Calculated properties

Mg on Ge's site in α-quartz GeO2 in P3121 (net spin 0 μB at charge 0 and 1 μB at charge -1, in a metastable form at charge -1) was studied in HISS (remark: it has rearranged away from the named sites), where its mass-weighted displacement ΔQ between the charge states (0/-1) equals 6.70 amu^½ Å and its largest displacement of an atom between the charge states (0/-1) equals 0.93 Å.

gaseous Ga(NEtMe)3 (name: tris(ethylmethylamido)gallium) was studied in G0W0@ωB97X-D3(BJ)//ωB97X-D3(BJ) (remark: not checked against measurements), where its binding energy of occupied level 8 (counted from the highest, with levels of like energy grouped) equals 13.6 eV, its binding energy of occupied level 9 (counted from the highest, with levels of like energy grouped) equals 13.7 eV, its binding energy of occupied level 10 (counted from the highest, with levels of like energy grouped) equals 14.2 eV, its binding energy of occupied level 11 (counted from the highest, with levels of like energy grouped) equals 14.6 eV, its binding energy of occupied level 12 (counted from the highest, with levels of like energy grouped) equals 14.9 eV and its binding energy of occupied level 13 (counted from the highest, with levels of like energy grouped) equals 15.4 eV.

A defect pair of F incorporated on the O sublattice and Mg incorporated on the Zr sublattice (FO–MgZr) in monoclinic ZrO2 (charge 0, spin 1/2, on the O site with 3 Zr at a mean 2.09 Å, about C1 symmetry, nucleus: O with 3 Zr at 2.03 to 2.18 Å, 2.91 Å from the atom with the most spin) was studied in HSE06 hybrid DFT (remark: this charge is never the stable one), where its net p spin on the atom (in its PAW sphere) equals 0.023 electrons.

decomposition of AlI3* to AlI2* + I* on Al/Sc-terminated Al3Sc(111) preloaded with 3.0 (Cp)/nm² (periodic surface cell of 2.03 square nanometres) was studied in RPBE//rev-vdW-DF2 (remark: may include a further rebuilding of the surface; it binds differently on the clean surface; the clean surface's cell may differ in width), where its energy of the transition state less that on the clean surface, both relative to the gas equals 1.47 eV.

the second transition state in the aqueous oxidation of the Si-Si bond of SiH(NH2)2-SiH3 (a cluster model of silicon-rich nitride) by peracetic acid (3 further explicit waters, etchant at 1 mol/L, multistep oxidation; at this point: 2 Si-O bonds form, Si-Si breaks and O-O breaks) was studied in ωB97M-V/SMD//B3LYP-D4, where its Si-Si Wiberg bond order (bond to the leaving group) equals 0.70, its intrinsic atomic orbital charge on the central Si equals 1.22 e, its intrinsic atomic orbital charge on the leaving Si equals 0.36 e and its Si-O Wiberg bond order (forming bond) equals 0.06.

Within DFT-LDA, monoclinic P21/c Hf0.5Zr0.5O2 doped with 12.5% Ti on the cation sites (polar-phase (001) in-plane lattice, ε_∥ = -2%, this phase in its lowest-energy epitaxial orientation, single quasirandom Hf14Zr14Ti4O64 supercell) (remark: not checked against measurements) is found to have a mean static permittivity (at fixed strain) of 19.5, a static permittivity normal to the film (at fixed strain, with its long axis along the film's normal and its twofold axis in the film's plane) of 15.9, a mean optical permittivity of 5.46, a lowest principal static permittivity (at fixed strain) of 15.6, a middle principal static permittivity (at fixed strain) of 21.0 and a highest principal static permittivity (at fixed strain) of 22.0.

Within r2SCAN ΔSCF on r2SCAN+rVV10 geometries, a surface O atom (bonded to H and 2 La, and to Ta of the adsorbate; donating an H bond to O; 0.1 Å above the adsorbate-free surface's top heavy atom) beside the adsorbed product of the step O-H* + Ta(NMe2)5 → O-Ta(NMe2)4* + HNMe2 on hydroxyl-terminated hexagonal La2O3(0001) with a surface OH density of 10.0 nm⁻² (at a coverage of 0.83/nm²) (remark: its lab check passed, but had no case like this; one of several forms of this termination; the surface is metastable, as it has a lower form; the substrate's O line converged slowly; the product may have lower forms) is found to have an initial-state part of the O 1s shift (relative to the substrate's own line) of 1.47 eV.

Sn migration by the vacancy mechanism in W in Pm-3n (on W's site, paired with a vacancy of W) was studied in r2SCAN meta-GGA (remark: not checked against measurements), where its migration barrier (in all three dimensions) equals 3.46 eV, its top of the highest hop in which the guest moves (above the lowest guest-vacancy pair) equals 1.48 eV and its solute-vacancy binding energy (positive if they attract) equals 0.88 eV.

Within BEEF-vdW on rev-vdW-DF2 geometries, an ordered monolayer of the thiol C6H6S (R-SH → RS* + H*, R = phenyl, H* on a surface anion) on clean wurtzite ZnO(10-10) slab (3.98 molecules/nm², 2 per cell) (remark: not checked against measurements) is found to have a reaction energy per molecule (from the uncoated surface and the gas, negative if favourable) of -1.88 eV.

Mn adatom at a close-packed Au(100) step was studied in transition-state theory on PBEsol with r2SCAN+rVV10's prefactor (remark: the same calculation in r2SCAN+rVV10 missed its lab check on barriers), where its rate per path of hopping on the terrace (25 °C) equals 0.0056 s⁻¹, its rate per path of hopping on the terrace (100 °C) equals 5.5 s⁻¹, its rate per path of hopping on the terrace (250 °C) equals 14000 s⁻¹ and its rate per path of hopping on the terrace (400 °C) equals 1.1e+06 s⁻¹.

OCCH2CO(ads) → CH2CO(ads) + CO(ads) on Ir(100) was studied in rev-vdW-DF2 (remark: this method missed its lab check), where its activation barrier from the adsorbed reactant equals 0.57 eV.

An O atom (bonded to 2 Ga and 1 Zn; 3.73 Å from the defect) at an O vacancy (charge 0; the missing O was bonded to 3 Ga; nearest metals Ga at 1.5 Å, Ga at 1.6 Å, Ga at 2.1 Å, Ga at 3.6 Å and Ga at 3.7 Å) in amorphous Ga-Zn-O with Ga:Zn = 5:1 was studied in LAK on r2SCAN geometries (remark: such values missed their lab check; a learned potential made the glass), where its quadrupole coupling C_Q of ¹⁷O equals 4.46 MHz.